Calculated properties

compound & symmetry & system & functional & remark & result \\
\hline
α-Al2O3 & R-3c & Zr incorporated on the Al sublattice complexed with Hf incorporated on the Al sublattice (Zr_Al–Hf_Al), charge +1, spin 1/2, about C3 symmetry, nucleus: O with 3 Al at 1.85 to 2.01 Å and 1 Hf at 2.00 Å, 4.04 Å from the atom with the most spin, mean of 3 alike & PBEsol on HSE06 geometries & - & ¹⁷O Fermi contact term -0.49 MHz; anisotropic ¹⁷O hyperfine coupling constant b (A∥ = a + 2b) -1.79 MHz; net spin within the atom's Voronoi cell 0.016 electrons \\
baddeleyite-type HfO2 & - & O interstitial complexed with Nb incorporated on the Hf sublattice (O_i–Nb_Hf), charge 0, spin 1/2, about C1 symmetry, nucleus: O with 1 O at 2.03 Å and 3 Hf at 2.08 to 2.20 Å, 2.03 Å from the atom with the most spin & r²SCAN on HSE06 geometries & this charge is never the stable one; in a test radical the isotropic part was over 25% off the all-electron value & ¹⁷O Fermi contact term -69.4 MHz; anisotropic ¹⁷O hyperfine coupling constant b (A∥ = a + 2b) -65.0 MHz \\
monoclinic ZrO2 & P21/c & W on Zr's site, charge +1, spin 1/2, about C1 symmetry, nucleus: O with 1 W at 1.91 Å and 2 Zr at 2.18 to 2.21 Å, 1.91 Å from the atom with the most spin & DFT-HSE06 & - & ¹⁷O Fermi contact term 3.35 MHz; anisotropic ¹⁷O hyperfine coupling constant b (A∥ = a + 2b) -6.40 MHz; ¹⁷O quadrupole coupling constant 2.75 MHz; asymmetry parameter of the electric-field-gradient (EFG) tensor 0.80; net spin within the atom's Voronoi cell 0.032 electrons; p-orbital spin population in the atom's PAW sphere 0.004 electrons \\
HfZrO4 & Pc & F on O's site next to Ti on Hf's site, polar orthorhombic phase, Hf and Zr in alternate (001) planes, charge -1, spin 1, on the O site with 2 Hf and 1 Zr at a mean 2.11 Å, about C1 symmetry, nucleus: O with 1 Hf at 2.10 Å, 2 Zr at 2.13 to 2.18 Å and 1 Ti at 2.20 Å, 2.2 Å from the atom with the most spin & r²SCAN on HSE06 geometries & in a test radical the isotropic part was over 25% off the all-electron value & ¹⁷O Fermi contact term -0.47 MHz; anisotropic ¹⁷O hyperfine coupling constant b (A∥ = a + 2b) -1.16 MHz \\